First-principles data

W2NiAl5 (space group P4/mmm), neutral W vacancy (next to 12 Al), 32-atom cell by PBEsol => largest atomic spin magnetic moment 0.000 μB